Relaxed structures from a DFT study of interstitial H near the interface of amorphous HfO2 on amorphous Al2O3

They can include metastable forms and reference structures, such as a clean host or a free molecule. Learned potentials proposed many of the starting structures, and made any amorphous part.

A periodic cell (Al52HHf40O158, charge +1), relaxed in HSE06:
251
Lattice="11 0 0 0 11 0 0 0 23.3476" pbc="T T T"
Al 3.32 7.182 0.008
O 0.766 4.534 0.143
Hf 0.061 6.571 0.225
Hf 1.205 9.521 0.341
Hf 4.71 2.303 0.418
O 2.422 0.191 0.533
O 9.684 3.089 0.504
O 3.77 5.477 0.523
O 7.155 7.286 0.593
Hf 8.184 1.849 0.786
Hf 4.539 10.008 0.965
O 10.089 8.253 1.149
Hf 8.098 8.958 1.077
O 1.761 7.624 1.151
O 4.435 7.844 1.321
O 8.607 10.995 1.47
O 7.472 5.009 1.573
O 1.003 1.959 1.673
Hf 5.357 5.827 1.842
O 6.338 9.836 1.797
O 5.074 3.768 1.935
O 4.421 1.165 1.994
O 10.193 5.664 2.008
Hf 0.086 3.79 2.135
O 0.913 9.854 2.359
O 7.083 1.777 2.607
O 3.461 9.955 2.643
Hf 2.363 0.738 2.742
O 1.646 4.423 3.047
Hf 2.916 8.02 3.047
Hf 10.692 8.321 3.151
O 8.464 9.035 3.161
Hf 8.444 5.281 3.301
O 3.924 6.301 3.318
Hf 7.409 10.904 3.35
O 9.553 3.509 3.525
O 6.619 6.48 3.5
Hf 5.295 2.653 3.642
O 1.218 7.175 3.686
O 3.482 1.852 4.119
O 9.44 6.967 4.199
O 7.097 3.987 4.324
O 1.267 0.871 4.432
O 8.983 0.579 4.471
O 4.51 4.255 4.577
Hf 2.594 5.196 4.587
Hf 7.491 7.946 4.734
O 6.414 9.768 4.752
O 3.24 8.523 4.944
Hf 8.399 2.524 5.026
O 10.785 9.155 4.979
O 6.464 1.582 5.129
Hf 10.776 0.115 5.465
O 1.895 3.556 5.573
Hf 5.723 5.578 5.585
O 7.76 6.051 5.758
O 5.776 7.598 5.851
Hf 4.65 9.291 6.008
O 4.168 0.262 6.052
Hf 2.631 1.661 6.069
O 1.329 6.093 6.057
Hf 10.492 7.207 6.133
O 10.289 2.093 6.177
O 10.057 5.132 6.177
O 8.61 8.577 6.261
O 3.824 5.85 6.479
O 1.42 0.05 6.819
O 4.322 2.802 6.917
O 8.128 3.195 6.895
Hf 0.652 4.174 7.025
Hf 5.653 1.24 7.128
O 0.878 8.216 7.362
O 9.913 10.641 7.403
O 7.743 0.837 7.47
O 6.277 5.024 7.48
Hf 8.388 5.119 7.481
Hf 2.569 6.979 7.642
Hf 7.932 9.855 7.573
O 5.888 10.141 7.672
O 1.596 2.468 7.839
O 3.694 8.73 7.827
O 9.538 6.885 7.949
Hf 9.428 1.815 8.06
O 10.054 3.864 8.443
O 1.508 5.382 8.42
Hf 0.681 9.992 8.353
Hf 4.839 4.052 8.506
O 3.842 0.817 8.637
O 5.954 2.353 8.837
O 4.119 5.942 9.274
O 0.002 0.831 9.37
O 8.404 9.305 9.38
Hf 4.291 9.984 9.403
Hf 2.232 1.699 9.606
O 3.226 3.55 9.675
O 8.182 5.452 9.653
O 2.143 10.374 9.755
Hf 9.512 7.45 9.887
O 0.025 8.737 9.944
O 8.887 2.196 9.983
O 2.277 7.355 9.963
O 5.79 8.517 9.995
Hf 2.236 5.267 10.29
O 5.858 0.028 10.42
Hf 9.709 4.015 10.521
O 5.768 4.077 10.528
O 0.857 3.789 10.555
Hf 5.623 2 10.833
Hf 4.514 7.193 10.849
Al 7.03 5.146 11.018
O 10.527 6.052 10.972
Hf 7.224 9.649 11.059
O 3.753 1.583 11.245
O 3.669 9.019 11.244
Hf 10.201 0.84 11.299
Hf 1.567 8.942 11.387
O 8.414 7.918 11.493
O 1.313 1.447 11.581
O 8.229 0.322 11.764
O 6.253 6.509 11.845
O 8.29 4.43 12
O 3.253 5.976 12.002
O 10.218 2.715 12.079
O 10.984 10.129 12.114
Al 0.928 3.17 12.228
Al 2.77 1.214 12.713
O 6.423 2.163 12.73
Al 10.774 6.271 12.74
O 1.13 7.449 12.805
Al 7.489 7.333 12.947
O 6.821 9.09 12.977
O 0.675 4.776 13.074
O 2.129 10.452 13.2
Al 8.113 1.353 13.319
H 6.449 3.752 13.332
O 2.265 2.901 13.374
O 9.088 6.321 13.511
O 4.249 0.619 13.629
O 9.83 0.761 13.649
Al 2.761 6.603 13.626
O 6.6 4.531 13.913
Al 8.402 4.581 13.91
Al 0.335 10.686 13.877
O 3.544 8.195 13.984
Al 5.598 1.525 14.209
O 8.65 2.84 14.234
Al 3.575 10.011 14.257
O 7.017 0.48 14.493
O 4.385 5.88 14.473
Al 6.831 9.717 14.642
Al 1.526 4.085 14.68
O 6.764 7.266 14.691
O 0.858 1.202 14.889
Al 10.218 2.126 14.897
Al 4.903 7.544 15.014
O 1.957 5.833 15.064
Al 5.343 4.62 15.165
O 10.807 9.642 15.199
O 10.83 3.819 15.318
O 5.183 9.494 15.271
O 5.191 2.811 15.372
O 8.213 9.17 15.593
O 8.42 5.218 15.765
O 3.064 10.805 15.766
Al 8.204 7.292 15.872
Al 2.191 1.344 16.037
O 2.396 3.197 15.99
O 9.979 7.083 16.179
O 9.609 1.211 16.282
Al 9.313 10.408 16.335
Al 10.234 5.186 16.417
Al 0.051 8.458 16.491
O 4.338 7.361 16.674
Al 2.247 6.25 16.807
O 5.846 4.887 16.879
Al 4.343 10.315 16.995
Al 5.497 2.418 17.147
O 1.623 7.923 17.137
O 5.29 0.747 17.259
O 7.241 2.852 17.33
Al 7.643 4.659 17.309
O 0.706 5.505 17.344
Al 8.496 1.65 17.543
O 7.364 7.172 17.468
O 10.349 9.706 17.615
O 8.012 10.968 17.592
O 2.483 1.552 17.742
Al 2.535 3.391 17.782
Al 5.629 7.643 17.811
O 9.568 4.372 17.904
O 3.191 5.184 17.878
O 5.538 9.362 18.021
O 2.964 10.078 18.195
O 4.405 3.179 18.405
Al 4.901 4.997 18.449
Al 2.12 8.663 18.674
Al 6.898 10.242 18.702
O 1.164 3.556 18.942
Al 0.147 5.062 19.028
O 7.617 5.127 19.05
O 9.123 2.053 19.108
Al 2.69 0.516 19.245
O 5.327 6.598 19.167
Al 10.701 10.387 19.219
Al 8.02 6.963 19.259
O 9.746 6.85 19.485
O 7.671 8.852 19.5
O 0.863 0.641 19.552
Al 8.817 3.838 19.564
O 0.674 8.989 19.651
O 3.061 7.938 19.941
O 1.131 6.262 19.951
O 6.714 0.435 20.076
Al 1.009 2.319 20.192
O 2.76 2.009 20.273
O 5.358 4.454 20.258
Al 3.983 3.229 20.383
Al 0.012 7.557 20.438
O 9.456 10.791 20.373
Al 8.272 1.288 20.515
O 10.263 4.226 20.529
O 3.792 10.661 20.527
O 7.84 3.047 20.842
Al 2.7 6.329 20.774
Al 5.731 6.107 20.973
O 7.281 6.984 20.991
O 2.997 4.554 21.117
Al 3.99 8.908 21.132
Al 5.296 0.32 21.24
Al 7.263 8.722 21.21
O 5.078 2.263 21.411
O 5.678 9.389 21.52
Al 6.396 3.507 21.629
O 4.333 6.989 21.707
O 0.498 2.434 21.906
O 0.067 8.086 22.147
Al 9.558 10.643 22.116
O 8.496 1.027 22.293
Al 10.386 3.886 22.342
O 6.401 5.114 22.397
O 1.952 6.368 22.42
O 8.403 9.329 22.426
O 9.456 5.548 22.716
O 3.135 8.993 22.776
Al 2.521 4.59 22.891
O 0.087 10.961 22.88
O 5.184 0.41 23.019
O 2.842 2.829 23.226
Al 1.365 1.586 23.281
O 6.638 2.741 23.285
Al 7.786 5.752 23.309

A periodic cell (Al52HHf40O158, charge +1), relaxed in HSE06:
251
Lattice="11 0 0 0 11 0 0 0 23.3476" pbc="T T T"
Al 3.318 7.165 0.037
O 0.765 4.516 0.147
Hf 0.063 6.555 0.231
Hf 1.205 9.5 0.331
Hf 4.704 2.272 0.426
O 2.423 0.172 0.529
O 9.68 3.087 0.51
O 3.759 5.456 0.544
O 7.168 7.306 0.542
Hf 8.177 1.85 0.792
Hf 4.537 9.994 0.988
O 10.095 8.237 1.145
Hf 8.111 8.957 1.081
O 1.756 7.616 1.181
O 4.438 7.81 1.349
O 8.601 10.998 1.456
O 7.473 5.028 1.565
O 0.986 1.942 1.664
Hf 5.373 5.787 1.825
O 6.342 9.815 1.788
O 5.066 3.733 1.938
O 4.42 1.114 1.99
O 10.203 5.649 2.005
Hf 0.076 3.771 2.134
O 0.891 9.881 2.337
O 7.067 1.771 2.605
Hf 2.317 0.688 2.728
O 3.443 9.913 2.662
O 1.656 4.416 3.023
Hf 2.953 7.973 3.084
Hf 10.723 8.321 3.136
O 8.484 9.057 3.152
Hf 8.457 5.297 3.314
Hf 7.394 10.9 3.339
O 3.975 6.264 3.376
O 9.543 3.508 3.522
O 6.625 6.504 3.454
Hf 5.257 2.602 3.649
O 1.234 7.157 3.707
O 3.438 1.791 4.089
O 9.47 6.987 4.162
O 7.073 3.992 4.293
O 1.209 0.828 4.411
O 8.947 0.572 4.477
O 4.481 4.205 4.57
Hf 2.574 5.135 4.585
Hf 7.519 7.981 4.719
O 6.37 9.768 4.698
Hf 8.389 2.521 5.019
O 3.25 8.447 4.991
O 10.794 9.134 4.971
O 6.435 1.584 5.139
Hf 5.772 5.598 5.403
Hf 10.73 0.089 5.482
O 1.833 3.512 5.548
O 7.817 6.05 5.623
O 5.803 7.586 5.827
Hf 2.554 1.581 6.024
Hf 4.669 9.275 6.021
O 4.112 0.219 6.099
O 1.37 6.076 6.089
Hf 10.553 7.194 6.094
O 10.283 2.063 6.171
O 10.114 5.123 6.168
O 8.575 8.649 6.239
O 3.903 5.719 6.567
O 4.202 2.709 6.733
O 1.362 10.983 6.813
O 8.178 3.208 6.867
Hf 5.614 1.262 7.143
Hf 0.681 4.118 7.07
O 6.306 4.984 7.264
Hf 8.413 5.146 7.417
O 0.91 8.219 7.362
O 9.871 10.669 7.427
O 7.691 0.868 7.526
Hf 7.911 9.879 7.607
Hf 2.549 7.02 7.653
O 5.881 10.144 7.651
O 1.611 2.384 7.839
O 3.748 8.699 7.845
O 9.586 6.957 7.857
Hf 4.613 4.228 8.017
Hf 9.406 1.836 8.074
O 1.924 5.123 8.331
Hf 0.599 9.978 8.392
O 10.092 3.842 8.471
O 5.93 2.706 8.638
O 4.021 0.903 8.77
O 10.941 0.859 9.418
O 8.393 9.309 9.404
Hf 4.279 9.992 9.446
O 8.243 5.55 9.461
O 4.465 5.727 9.491
O 3.555 3.336 9.621
Hf 2.068 1.706 9.725
O 2.095 10.434 9.683
O 2.429 7.144 9.763
Hf 9.398 7.354 9.868
O 0.047 8.62 9.943
O 8.768 2.193 9.974
O 5.774 8.575 10.049
Hf 2.551 5.095 10.275
O 5.845 0.086 10.418
Hf 5.157 2.037 10.389
O 1.237 3.605 10.523
Hf 9.316 4.107 10.503
Hf 4.55 7.219 10.859
O 10.399 5.939 10.973
Hf 7.227 9.729 11.099
O 3.541 8.994 11.186
Hf 10.082 0.966 11.346
O 3.495 1.331 11.265
Hf 1.441 8.997 11.446
O 5.471 3.642 11.49
O 8.368 7.926 11.49
O 1.121 1.418 11.751
O 8.183 0.357 11.858
O 10.166 2.916 11.979
O 8.092 4.466 12.047
O 3.25 5.994 12.015
O 6.113 6.574 12.049
O 10.864 10.142 12.095
Al 0.888 3.233 12.213
Al 6.396 4.854 12.212
H 6.003 2.698 12.65
Al 10.727 6.245 12.708
Al 2.654 1.219 12.821
O 1.066 7.455 12.755
Al 7.497 7.378 12.966
O 6.836 9.127 12.996
O 6.303 1.879 13.091
O 0.69 4.817 13.081
O 2.03 10.385 13.186
O 2.226 2.942 13.376
Al 8.001 1.305 13.471
O 9.067 6.322 13.534
O 9.816 0.849 13.636
Al 2.72 6.591 13.629
Al 0.266 10.709 13.849
O 4.056 0.655 13.853
Al 8.363 4.581 13.995
O 6.601 4.722 13.962
O 3.469 8.185 14.001
O 8.615 2.847 14.292
Al 3.441 9.977 14.283
O 4.352 5.918 14.515
O 7.069 0.353 14.698
Al 5.485 1.32 14.665
Al 1.519 4.077 14.682
Al 6.83 9.594 14.714
O 6.749 7.402 14.755
O 0.86 1.2 14.868
Al 10.21 2.155 14.909
Al 4.85 7.575 15.04
O 1.934 5.829 15.086
Al 5.367 4.682 15.176
O 10.756 9.669 15.188
O 10.812 3.842 15.321
O 5.117 9.488 15.264
O 5.158 2.95 15.401
O 8.234 9.137 15.691
O 8.418 5.248 15.824
O 2.861 10.613 15.832
Al 8.216 7.294 15.928
Al 2.18 1.276 16.044
O 2.343 3.151 16.007
O 10 7.086 16.204
O 9.622 1.228 16.302
Al 9.297 10.428 16.344
Al 10.234 5.197 16.438
Al 0.051 8.486 16.479
O 5.167 0.832 16.621
O 4.351 7.434 16.73
Al 2.217 6.238 16.823
O 5.862 4.932 16.922
Al 4.321 10.268 16.907
Al 5.462 2.484 17.103
O 1.616 7.925 17.146
Al 7.636 4.658 17.347
O 7.212 2.841 17.369
O 0.698 5.495 17.378
O 7.378 7.193 17.529
O 8.011 0 17.633
Al 8.507 1.675 17.558
O 10.355 9.729 17.616
O 2.53 1.509 17.751
Al 2.535 3.358 17.776
O 9.562 4.355 17.92
O 3.196 5.168 17.87
Al 5.655 7.707 17.85
O 5.608 9.473 17.992
O 3.05 10.06 18.245
O 4.412 3.15 18.415
Al 4.899 5.026 18.459
Al 2.146 8.66 18.673
Al 7.004 10.197 18.774
O 1.172 3.534 18.946
O 9.131 2.062 19.129
Al 0.157 5.046 19.051
O 7.624 5.121 19.087
O 5.333 6.633 19.195
Al 10.708 10.382 19.221
Al 2.694 0.495 19.274
Al 8.036 6.935 19.295
O 9.761 6.832 19.515
O 0.872 0.63 19.561
Al 8.826 3.838 19.585
O 7.705 8.812 19.567
O 0.689 8.985 19.645
O 1.143 6.246 19.971
O 3.058 7.929 19.966
O 6.713 0.439 20.074
Al 1.012 2.307 20.201
O 2.763 1.998 20.286
O 5.347 4.459 20.254
Al 3.981 3.223 20.389
Al 0.035 7.554 20.443
O 9.454 10.792 20.367
Al 8.274 1.298 20.525
O 10.276 4.216 20.542
O 3.788 10.654 20.573
Al 2.704 6.321 20.799
O 7.839 3.053 20.86
Al 5.723 6.1 20.988
O 7.295 6.943 21.034
O 2.998 4.542 21.135
Al 3.992 8.894 21.156
Al 5.304 0.304 21.254
Al 7.272 8.674 21.274
O 5.08 2.253 21.412
O 5.69 9.369 21.514
Al 6.389 3.499 21.643
O 4.332 6.977 21.732
O 0.494 2.422 21.909
Al 9.565 10.65 22.114
O 0.094 8.086 22.153
O 8.501 1.03 22.294
Al 10.389 3.875 22.35
O 6.372 5.1 22.421
O 1.954 6.356 22.443
O 8.427 9.331 22.434
O 9.46 5.541 22.714
O 3.145 8.973 22.801
Al 2.52 4.569 22.906
O 0.099 10.956 22.869
O 5.194 0.385 23.027
O 2.84 2.807 23.232
Al 1.359 1.564 23.277
O 6.628 2.727 23.291
Al 7.784 5.759 23.288

A periodic cell (Al52HHf40O158, net moment 1 μB), relaxed in HSE06:
251
Lattice="11 0 0 0 11 0 0 0 23.3476" pbc="T T T"
Al 3.305 7.183 0.025
O 0.754 4.535 0.148
Hf 0.036 6.569 0.26
Hf 1.195 9.532 0.325
Hf 4.698 2.297 0.435
O 2.411 0.197 0.505
O 9.672 3.08 0.504
O 3.755 5.474 0.526
O 7.115 7.277 0.604
Hf 8.166 1.848 0.802
Hf 4.51 10.011 0.983
Hf 8.046 8.961 1.09
O 1.73 7.639 1.162
O 10.015 8.219 1.156
O 4.412 7.839 1.338
O 8.582 10.99 1.466
O 7.454 4.992 1.585
O 1 1.964 1.67
O 6.299 9.837 1.83
Hf 5.341 5.82 1.858
O 4.388 1.132 1.987
O 5.048 3.753 1.953
O 10.164 5.623 1.999
Hf 0.066 3.781 2.154
O 0.827 9.921 2.309
O 7.029 1.758 2.582
O 3.378 9.933 2.624
Hf 2.34 0.741 2.743
O 1.62 4.444 3.058
Hf 2.877 7.994 3.071
Hf 10.63 8.423 3.141
O 8.428 9.057 3.168
Hf 8.427 5.26 3.325
O 3.879 6.27 3.313
Hf 7.377 10.915 3.394
O 9.531 3.473 3.518
O 6.585 6.461 3.491
Hf 5.303 2.632 3.662
O 1.131 7.263 3.7
O 3.493 1.827 4.123
O 9.406 6.972 4.146
O 7.087 3.954 4.333
O 1.262 0.873 4.435
O 8.976 0.586 4.472
O 4.519 4.226 4.615
Hf 2.621 5.129 4.617
Hf 7.462 7.923 4.724
O 6.398 9.754 4.779
O 3.239 8.535 4.939
O 10.739 9.199 4.973
O 6.469 1.536 5.113
Hf 8.392 2.516 5.073
Hf 10.771 0.139 5.487
O 1.901 3.492 5.553
Hf 5.707 5.554 5.653
O 7.743 6.029 5.73
O 5.772 7.583 5.87
O 1.312 6.032 6.022
Hf 10.528 7.159 6.03
Hf 4.642 9.27 6.044
O 4.191 0.257 6.074
Hf 2.645 1.623 6.089
O 10.042 5.035 6.06
O 10.277 2.079 6.22
O 8.606 8.546 6.213
O 3.8 5.888 6.441
O 1.418 0.026 6.811
O 8.085 3.163 6.927
O 4.364 2.809 7.008
Hf 0.621 4.095 6.99
Hf 5.644 1.22 7.213
O 0.907 8.217 7.268
Hf 8.429 5.096 7.445
O 9.892 10.609 7.412
O 7.71 0.815 7.474
O 6.266 5.006 7.523
Hf 7.917 9.813 7.517
Hf 2.509 6.957 7.628
O 5.872 10.101 7.691
O 1.646 2.429 7.812
O 9.675 6.83 7.823
O 3.692 8.676 7.845
Hf 9.397 1.754 8.13
Hf 0.645 9.944 8.336
O 10.068 3.804 8.403
O 1.548 5.28 8.357
Hf 4.888 4.016 8.646
O 3.873 0.754 8.66
O 5.989 2.341 8.959
O 8.222 8.938 9.2
O 0.071 0.865 9.328
O 4.134 5.894 9.343
Hf 4.301 9.895 9.436
O 8.364 5.478 9.508
Hf 2.218 1.633 9.59
O 3.189 3.497 9.7
O 2.117 10.31 9.746
Hf 9.414 7.323 9.804
O 2.106 7.283 9.857
O 10.936 8.718 9.875
O 8.887 2.233 10.024
O 5.786 8.469 10.058
Hf 2.201 5.243 10.259
O 5.88 10.942 10.416
Hf 9.587 4.116 10.454
O 0.768 3.828 10.57
O 5.633 3.973 10.816
Hf 5.603 1.871 10.912
Hf 4.614 7.112 10.896
O 10.498 6.055 11.012
Hf 7.374 9.666 10.995
Hf 10.147 0.711 11.227
O 3.711 1.462 11.245
O 3.594 8.879 11.206
Hf 1.497 8.826 11.282
O 8.43 7.906 11.486
O 1.253 1.472 11.575
O 8.187 0.35 11.869
O 3.194 5.973 11.994
O 6.196 6.48 12.036
O 10.173 2.741 12.125
O 8.276 4.443 12.057
Al 6.542 4.727 12.075
O 10.968 10.076 12.111
Al 0.917 3.192 12.211
Al 2.72 1.2 12.717
O 6.438 2.101 12.759
Al 10.735 6.267 12.758
O 1.105 7.431 12.821
H 9.551 2.926 12.883
Al 7.513 7.386 12.945
O 6.888 9.135 12.966
O 0.602 4.752 13.13
O 2.105 10.488 13.24
Al 8.077 1.283 13.39
O 2.238 2.904 13.372
O 9.066 6.36 13.572
Al 2.724 6.624 13.616
O 4.228 0.646 13.655
O 9.831 0.757 13.698
O 6.583 4.59 13.874
Al 0.329 10.668 13.87
Al 8.354 4.633 13.995
O 3.516 8.208 14.002
Al 5.585 1.549 14.227
O 8.741 2.863 14.159
Al 3.555 10.028 14.269
O 4.373 5.885 14.47
O 6.991 0.488 14.594
Al 6.821 9.698 14.646
Al 1.513 4.088 14.691
O 6.754 7.34 14.724
O 0.861 1.191 14.937
Al 10.265 2.096 14.97
Al 4.882 7.55 15.013
Al 5.37 4.627 15.134
O 1.947 5.837 15.07
O 10.8 9.642 15.215
O 5.166 9.501 15.278
O 5.201 2.821 15.405
O 10.839 3.794 15.391
O 8.21 9.191 15.626
O 8.421 5.19 15.799
O 3.072 10.817 15.792
Al 8.196 7.33 15.887
O 2.406 3.201 15.995
Al 2.206 1.351 16.053
O 9.963 7.084 16.213
O 9.584 1.222 16.321
Al 9.303 10.416 16.362
Al 10.238 5.188 16.451
Al 0.041 8.461 16.506
O 4.308 7.354 16.678
Al 2.261 6.266 16.808
O 5.841 4.904 16.88
Al 4.342 10.317 17.008
O 1.613 7.933 17.149
Al 5.49 2.418 17.169
O 5.291 0.744 17.33
Al 7.622 4.681 17.339
O 7.235 2.865 17.358
O 0.714 5.52 17.361
O 7.356 7.164 17.48
Al 8.475 1.653 17.584
O 10.345 9.713 17.634
O 8.005 10.973 17.626
O 2.484 1.564 17.758
Al 2.531 3.402 17.787
Al 5.613 7.63 17.807
O 9.575 4.397 17.946
O 3.183 5.188 17.89
O 5.526 9.348 18.019
O 2.955 10.082 18.208
O 4.398 3.186 18.416
Al 4.89 4.999 18.453
Al 2.107 8.669 18.687
Al 6.865 10.254 18.711
O 1.16 3.558 18.951
Al 0.148 5.063 19.041
O 9.122 2.064 19.135
O 7.608 5.136 19.076
O 5.315 6.598 19.171
Al 10.69 10.391 19.241
Al 2.683 0.521 19.256
Al 8.005 6.979 19.275
O 9.726 6.883 19.514
O 7.649 8.865 19.505
O 0.853 0.647 19.558
Al 8.813 3.852 19.59
O 0.668 8.997 19.674
O 3.051 7.939 19.948
O 1.115 6.271 19.969
O 6.7 0.443 20.09
Al 1 2.322 20.201
O 2.75 2.011 20.286
O 5.344 4.457 20.269
Al 3.97 3.235 20.398
O 9.442 10.794 20.39
Al 8.259 1.292 20.533
O 10.261 4.237 20.548
Al 0 7.567 20.466
O 3.778 10.664 20.539
Al 2.687 6.334 20.79
O 7.827 3.053 20.854
Al 5.72 6.108 20.983
O 7.26 6.995 20.996
O 2.979 4.558 21.124
Al 3.979 8.907 21.142
Al 7.246 8.73 21.214
Al 5.282 0.323 21.254
O 5.065 2.264 21.42
O 5.663 9.393 21.518
Al 6.383 3.509 21.644
O 4.321 6.988 21.713
O 0.489 2.439 21.91
Al 9.531 10.643 22.137
O 0.058 8.1 22.172
O 8.471 1.028 22.304
Al 10.376 3.892 22.36
O 6.395 5.117 22.402
O 1.938 6.375 22.433
O 8.374 9.33 22.437
O 9.437 5.553 22.724
O 3.128 8.99 22.781
Al 2.506 4.594 22.901
O 0.068 10.967 22.872
O 5.179 0.404 23.029
O 2.837 2.833 23.227
Al 1.359 1.595 23.281
O 6.621 2.743 23.293
Al 7.771 5.747 23.334
